Relaxed structures from a DFT study of interstitial H near the interface of SiO2 on the polar faces of Al0.25Ga0.75N

They can include metastable forms and reference structures, such as a clean host or a free molecule. Learned potentials proposed many of the starting structures, and made any amorphous part.

A periodic cell (Al20Ga59H7N75O73Si33, charge -1), relaxed in HSE06:
267
Lattice="11.4786 0 0 -0.4415 11.4701 0 0.8757 -0.6175 24.9292" pbc="T T T"
N 2.267 8.751 0.349
N 8.502 7.19 0.508
N 4.698 11.093 0.535
N 9.398 4.165 0.702
N 3.299 5.698 0.735
N 0.149 6.45 0.716
N 5.404 7.957 0.717
N 1.825 0.477 0.821
N 6.231 4.89 0.766
N 10.365 1.151 0.945
N 7.232 1.915 0.884
N 1.025 3.412 0.868
N 10.836 9.588 0.901
N 7.814 10.322 0.859
N 4.122 2.645 0.989
Ga 1.922 7.025 1.243
Ga 10.316 7.748 1.247
Ga 4.007 9.385 1.237
Ga 6.814 0.087 1.349
Ga 3.718 0.753 1.347
Ga 11.148 4.712 1.348
Ga 8.023 5.415 1.258
Ga 7.202 8.523 1.319
Al 1.205 10.095 1.344
Ga 9.01 2.402 1.419
Ga 2.797 3.951 1.436
Al 5.015 6.189 1.386
Al 9.528 10.855 1.444
Al 0.582 1.673 1.468
Ga 5.889 3.156 1.508
H 2.816 10.473 1.91
N 10.275 7.72 3.232
N 6.773 0.086 3.309
N 3.731 0.874 3.341
N 0.628 1.647 3.337
N 11.171 4.696 3.299
N 8.037 5.448 3.253
N 5.015 6.21 3.294
N 1.977 7.02 3.254
N 7.173 8.48 3.274
N 4.151 9.187 3.308
N 1.068 9.972 3.291
N 9.441 10.799 3.325
N 8.975 2.408 3.367
N 5.912 3.203 3.426
N 2.809 4.003 3.377
Ga 1.954 0.321 3.891
Ga 10.326 1.123 3.93
Ga 1.033 3.44 3.947
Ga 9.394 4.212 3.928
Al 6.323 4.97 3.921
Al 3.265 5.757 3.906
Ga 0.175 6.49 3.872
Ga 8.521 7.219 3.895
Al 5.445 7.972 3.891
Al 2.399 8.763 3.9
Ga 10.771 9.501 3.881
Ga 7.659 10.274 3.913
Ga 4.569 11.003 3.923
Ga 7.207 1.867 3.968
Ga 4.124 2.66 3.958
N 1.937 0.342 5.846
N 6.33 4.967 5.825
N 3.236 5.756 5.821
N 5.433 8.01 5.809
N 2.405 8.732 5.84
N 10.763 9.508 5.839
N 10.319 1.111 5.873
N 7.193 1.835 5.912
N 4.117 2.654 5.907
N 0.996 3.444 5.885
N 9.443 4.213 5.881
N 0.19 6.451 5.859
N 8.527 7.24 5.857
N 7.622 10.306 5.883
N 4.602 11.006 5.904
Al 11.185 4.696 6.45
Al 1.93 6.979 6.427
Al 4.151 9.246 6.443
Ga 1.053 10.028 6.446
Ga 9.427 10.78 6.449
Al 6.766 0.083 6.483
Ga 3.702 0.839 6.474
Ga 0.616 1.623 6.469
Ga 8.982 2.396 6.451
Ga 5.9 3.184 6.487
Ga 2.782 3.96 6.453
Ga 8.081 5.461 6.515
Ga 5.016 6.239 6.503
Ga 10.304 7.737 6.46
Ga 7.184 8.502 6.5
N 11.183 4.662 8.339
N 1.931 6.953 8.338
N 6.763 0.104 8.385
N 3.673 0.88 8.441
N 0.647 1.577 8.419
N 8.977 2.382 8.377
N 5.868 3.224 8.449
N 2.81 3.915 8.395
N 10.276 7.762 8.412
N 4.184 9.224 8.367
N 1.064 10.088 8.423
N 9.436 10.766 8.392
N 8.036 5.439 8.474
N 5.064 6.238 8.504
N 7.139 8.476 8.471
Al 4.118 2.672 8.933
Ga 0.116 6.456 8.933
Ga 2.385 8.759 8.899
Al 1.952 0.365 9.029
Ga 10.308 1.1 8.964
Ga 7.209 1.905 9.016
Ga 1.032 3.387 9.03
Ga 9.415 4.161 9.012
Ga 3.282 5.676 9.027
Ga 7.657 10.278 8.997
Ga 4.563 11.033 9.012
Al 6.322 4.945 9.136
Ga 8.514 7.233 9.104
Al 5.425 8.001 9.146
Ga 10.774 9.531 9.06
N 4.086 2.718 10.775
N 2.359 8.685 10.841
N 10.298 1.112 10.871
N 9.433 4.1 10.927
N 0.155 6.481 10.86
N 7.691 10.286 10.918
N 1.982 0.379 10.987
N 7.255 1.908 10.968
N 0.991 3.304 10.979
N 3.205 5.717 11.016
N 8.534 7.234 11.047
N 4.53 11.014 11.009
N 6.314 4.924 11.101
Al 1.877 6.948 11.146
N 5.343 8.072 11.143
N 10.82 9.57 11.066
Ga 6.79 0.108 11.512
Ga 3.791 0.984 11.455
Al 0.545 1.535 11.544
Al 9.021 2.363 11.543
Ga 11.197 4.667 11.516
Ga 1.167 10.039 11.532
Ga 9.43 10.826 11.52
Ga 5.821 3.073 11.573
Ga 2.747 3.885 11.643
Ga 8.16 5.399 11.659
Ga 10.332 7.731 11.731
Ga 7.218 8.536 11.677
Al 3.941 9.325 11.651
Ga 4.972 6.211 11.796
O 5.094 2 13.035
O 2.708 9.698 13.108
O 11.712 0.949 13.163
O 9.313 2.131 13.235
H 2.8 3.773 13.167
O 6.935 -0.077 13.282
O 11.374 5.137 13.255
H 10.543 7.844 13.25
O 8.688 5.244 13.379
O 7.53 8.915 13.445
O 4.976 6.056 13.627
O 9.082 11.04 13.721
Si 10.297 1.078 13.939
Si 7.501 10.407 14.026
Si 10.076 5.229 14.186
Si 5.213 2.267 14.643
O 3.277 7.685 14.688
Si 3.01 9.265 14.69
O 6.379 3.412 14.797
O 4.386 10.044 14.936
Si 4.144 6.342 14.974
O 3.734 2.694 15.143
O 10.167 3.997 15.223
O 3.004 5.206 15.23
O 10.082 6.54 15.174
O 10.631 1.452 15.473
O 6.928 10.472 15.548
O 5.62 1.009 15.559
O 1.16 3.219 15.681
Si 2.694 3.729 15.814
O 1.866 9.545 15.801
O 7.75 5.571 15.905
Si 5.386 10.912 15.859
Si 11.073 2.939 16.002
Si 7.126 4.058 16.088
O 5.052 6.538 16.343
Si 8.942 6.651 16.294
O 8.629 8.245 16.531
O 10.903 9.645 16.64
O 8.149 2.996 16.744
Si 0.954 9.383 17.149
O 5.942 4.242 17.18
O 2.983 3.774 17.379
Si 9.463 9.378 17.355
O 4.927 10.558 17.356
O 10.633 3.036 17.57
O 8.597 10.724 17.636
Si 5.589 5.737 17.683
O 9.462 6.16 17.745
O 1.055 7.922 17.891
Si 9.081 2.949 18.08
O 1.422 10.527 18.214
O 6.918 6.256 18.506
Si 3.119 4.59 18.743
O 4.381 5.611 18.735
O 9.875 8.901 18.847
O 8.889 1.57 18.873
O 1.811 5.521 18.942
Si 8.433 5.762 18.932
Si 4.94 10.996 18.913
Si 8.473 0.023 18.97
O 4.486 0.87 19.086
O 8.595 4.149 19.068
O 6.903 -0.074 19.192
Si 1.371 7.048 19.252
Si 1.691 -0.397 19.748
O 3.369 3.406 19.796
O 4.454 9.71 19.787
O 2.121 1.144 19.968
O 2.617 7.785 19.954
Si 3.6 1.832 20.069
Si 9.962 9.828 20.184
O 11.192 10.861 20.16
O 8.913 6.486 20.284
O 11.573 6.874 20.254
O 8.667 10.769 20.27
Si 3.27 9.062 20.701
O 2.137 10.212 20.773
Si 10.193 7.111 21.063
O 10.062 8.706 21.316
O 4.404 1.89 21.456
O 5.804 -0.26 22.103
O 3.614 8.581 22.209
Si 5.265 1.159 22.596
O 10.089 6.449 22.563
O 1.472 7.336 23.193
O 6.163 8.635 23.159
O 5.332 4.142 23.253
O 11.474 4.29 23.303
O 1.536 0.886 23.432
O 6.47 1.928 23.365
O 10.209 1.925 23.4
O 8.776 4.099 23.405
O 2.756 4.747 23.357
O 7.412 6.266 23.437
O 8.274 -0.568 23.541
O 4.729 6.578 23.538
Si 2.652 8.366 23.53
Ga 6.08 10.381 23.53
O 8.764 8.334 23.574
O 2.059 9.891 23.623
O 4.11 0.705 23.701
Ga 7.012 3.707 23.747
Ga 1.181 5.598 23.688
Si 8.965 6.75 23.7
O 10.39 10.338 23.67
Si 10.208 3.467 23.815
Ga 11.295 0.6 23.892
Si 4.217 5.072 23.864
Si 6.159 7.252 23.873
Si 2.707 -0.025 24.011
Si 8.91 9.853 24.022
H 8.069 1.266 24.79
H 1.931 2.77 24.774
H 11.678 9.071 24.811
H 5.065 2.042 24.905

A periodic cell (Al20Ga59H7N75O73Si33, charge -1), relaxed in HSE06:
267
Lattice="11.4786 0 0 -0.4415 11.4701 0 0.8757 -0.6175 24.9292" pbc="T T T"
N 2.289 8.839 0.422
N 8.48 7.179 0.494
N 4.628 11.082 0.564
N 9.399 4.148 0.671
N 6.248 4.874 0.711
N 3.289 5.716 0.692
N 0.131 6.434 0.673
N 5.414 7.931 0.664
N 1.882 0.395 0.879
N 7.226 1.898 0.874
N 1.042 3.39 0.871
N 10.764 9.558 0.865
N 7.78 10.31 0.856
N 10.374 1.128 0.951
N 4.123 2.704 0.965
Ga 8.026 5.399 1.247
Ga 1.895 7.023 1.234
Ga 10.281 7.707 1.238
Ga 4.092 9.317 1.185
Ga 3.745 0.854 1.321
Ga 11.15 4.691 1.336
Al 5.026 6.157 1.344
Ga 7.188 8.502 1.337
Al 1.065 10.043 1.328
Ga 6.791 0.081 1.358
Ga 9.01 2.391 1.414
Al 0.6 1.648 1.476
Ga 5.906 3.167 1.499
Ga 2.791 4 1.464
Al 9.486 10.844 1.453
N 4.115 9.314 3.135
N 8.044 5.436 3.234
N 5.062 6.156 3.204
N 1.875 6.991 3.174
N 10.24 7.718 3.213
N 1.13 9.951 3.235
N 6.782 0.093 3.304
N 3.721 0.883 3.291
N 0.635 1.641 3.337
N 11.158 4.676 3.281
N 7.101 8.469 3.277
N 9.441 10.782 3.322
N 8.975 2.4 3.355
N 5.915 3.192 3.411
N 2.816 4.055 3.39
Ga 1.959 0.305 3.879
Ga 10.326 1.116 3.924
Ga 4.111 2.689 3.946
Ga 1.047 3.452 3.943
Ga 9.391 4.204 3.922
Al 6.326 4.965 3.9
Al 3.289 5.888 3.938
Ga 0.138 6.476 3.851
Ga 8.473 7.225 3.887
Al 5.278 7.947 3.893
Al 2.478 8.658 3.907
Ga 10.798 9.488 3.86
Ga 7.641 10.249 3.913
Ga 4.57 11.037 3.895
Ga 7.211 1.868 3.966
H 3.689 7.501 4.502
N 1.931 0.343 5.831
N 6.32 4.971 5.809
N 0.184 6.449 5.843
N 8.522 7.241 5.847
N 5.451 8.035 5.83
N 10.761 9.511 5.814
N 10.311 1.112 5.862
N 7.185 1.837 5.905
N 4.111 2.642 5.892
N 0.986 3.441 5.879
N 9.435 4.213 5.872
N 3.219 5.719 5.868
N 2.372 8.759 5.87
N 7.619 10.31 5.875
N 4.591 11.001 5.876
Ga 8.975 2.397 6.446
Al 11.179 4.696 6.442
Al 1.928 6.979 6.431
Ga 10.301 7.735 6.44
Ga 1.041 10.035 6.45
Ga 9.421 10.78 6.431
Al 6.757 0.081 6.47
Ga 3.697 0.834 6.465
Ga 0.608 1.625 6.454
Ga 5.89 3.189 6.478
Ga 2.773 3.945 6.459
Ga 8.07 5.463 6.505
Ga 5.002 6.252 6.497
Ga 7.184 8.506 6.5
Al 4.138 9.243 6.451
N 11.174 4.663 8.333
N 1.92 6.955 8.347
N 6.751 0.105 8.373
N 3.665 0.878 8.433
N 0.635 1.58 8.406
N 8.969 2.384 8.37
N 5.858 3.225 8.442
N 2.801 3.904 8.404
N 10.265 7.762 8.396
N 4.174 9.228 8.372
N 1.046 10.095 8.43
N 9.424 10.769 8.376
N 8.027 5.439 8.466
N 5.059 6.24 8.506
N 7.136 8.479 8.475
Al 4.112 2.67 8.935
Ga 0.103 6.458 8.927
Ga 2.374 8.764 8.893
Al 1.939 0.371 9.013
Ga 10.299 1.1 8.954
Ga 7.199 1.906 9.009
Ga 1.023 3.388 9.025
Ga 9.407 4.163 9.007
Ga 3.276 5.672 9.018
Ga 10.753 9.53 9.045
Ga 7.647 10.281 8.991
Ga 4.557 11.033 9.01
Al 6.315 4.947 9.132
Ga 8.506 7.233 9.098
Al 5.42 8.002 9.144
N 4.082 2.712 10.781
N 2.348 8.692 10.842
N 10.29 1.114 10.862
N 9.426 4.103 10.923
N 0.143 6.484 10.854
N 7.678 10.291 10.912
N 1.966 0.381 10.971
N 7.25 1.909 10.961
N 0.984 3.307 10.975
N 3.199 5.717 11.014
N 8.526 7.234 11.043
N 10.794 9.569 11.049
N 4.523 11.014 11.006
N 6.309 4.925 11.1
Al 1.869 6.949 11.131
N 5.337 8.074 11.142
Ga 3.773 0.973 11.426
Ga 6.78 0.113 11.512
Al 0.535 1.542 11.535
Al 9.014 2.366 11.535
Ga 11.191 4.671 11.51
Ga 1.135 10.04 11.47
Ga 9.416 10.831 11.512
Ga 5.819 3.075 11.578
Ga 2.741 3.886 11.643
Ga 8.155 5.401 11.662
Ga 10.32 7.73 11.726
Ga 7.21 8.539 11.672
Al 3.934 9.324 11.663
Ga 4.968 6.214 11.792
O 5.128 2.032 13.051
O 2.775 9.671 13.126
O 11.714 0.962 13.155
O 9.312 2.139 13.23
H 2.794 3.767 13.168
O 11.381 5.142 13.248
H 10.538 7.852 13.243
O 6.932 -0.082 13.282
O 8.698 5.257 13.381
O 7.538 8.919 13.44
O 4.986 6.069 13.626
O 9.086 11.049 13.708
Si 10.3 1.088 13.931
Si 7.509 10.411 14.02
Si 10.088 5.237 14.185
Si 5.244 2.285 14.655
Si 3.049 9.266 14.711
O 6.404 3.434 14.823
O 3.308 7.688 14.754
Si 4.175 6.34 14.988
O 4.414 10.053 14.986
O 3.763 2.696 15.168
O 10.188 4.005 15.224
O 3.034 5.205 15.242
O 10.102 6.546 15.178
O 10.641 1.46 15.466
O 5.661 1.028 15.569
O 6.961 10.484 15.551
O 1.185 3.219 15.681
Si 2.717 3.732 15.825
O 1.883 9.558 15.803
O 7.783 5.57 15.933
Si 5.424 10.933 15.877
Si 11.095 2.944 15.996
Si 7.159 4.058 16.114
O 5.1 6.52 16.349
Si 8.972 6.657 16.307
O 8.653 8.251 16.544
O 10.921 9.656 16.659
O 8.184 2.99 16.76
O 5.986 4.235 17.221
Si 0.978 9.399 17.152
O 2.993 3.788 17.395
Si 9.48 9.385 17.37
O 4.984 10.599 17.386
O 10.669 3.039 17.568
Si 5.63 5.737 17.698
O 8.608 10.726 17.662
O 9.502 6.174 17.759
O 1.087 7.946 17.914
Si 9.122 2.951 18.09
O 1.448 10.548 18.214
O 6.955 6.263 18.524
O 4.414 5.627 18.744
Si 3.148 4.611 18.752
Si 5.417 -0.439 18.94
O 8.941 1.577 18.895
Si 8.472 5.768 18.942
O 9.892 8.904 18.863
Si 8.502 0.037 18.997
O 1.85 5.551 18.962
O 4.51 0.897 19.124
O 8.639 4.156 19.075
O 6.933 -0.031 19.239
Si 1.405 7.074 19.273
Si 1.707 -0.37 19.741
O 3.399 3.432 19.813
O 4.483 9.736 19.8
O 2.116 1.178 19.946
O 2.638 7.82 19.994
Si 3.596 1.855 20.081
Si 9.986 9.833 20.196
O 11.215 10.868 20.164
O 8.947 6.489 20.298
O 11.609 6.886 20.277
O 8.692 10.774 20.295
Si 3.293 9.109 20.717
O 2.168 10.266 20.779
Si 10.223 7.12 21.075
O 10.095 8.714 21.331
O 4.336 1.888 21.506
O 5.783 -0.253 22.097
O 3.637 8.659 22.238
Si 5.239 1.157 22.607
O 10.117 6.466 22.581
O 6.156 8.641 23.148
O 5.358 4.19 23.208
O 1.554 7.313 23.231
O 11.478 4.266 23.258
O 2.761 4.719 23.313
O 6.437 1.935 23.369
O 10.215 1.905 23.378
O 8.784 4.08 23.351
O 7.413 6.263 23.383
O 1.552 0.883 23.533
O 4.696 6.606 23.515
Ga 6.035 10.379 23.53
O 8.222 -0.567 23.573
O 8.744 8.337 23.559
Si 2.687 8.387 23.551
O 2.003 9.875 23.644
O 4.122 0.66 23.743
Ga 7.023 3.709 23.714
Ga 1.187 5.565 23.663
Si 8.96 6.755 23.688
O 10.348 10.344 23.654
Si 10.211 3.451 23.783
Si 4.211 5.077 23.827
Si 6.158 7.239 23.825
Ga 11.288 0.588 23.906
Si 8.874 9.852 24.023
Si 2.718 -0.061 24.055
H 8.067 1.251 24.78
H 1.959 2.747 24.778
H 11.597 9.048 24.776
H 5.075 2.134 24.882
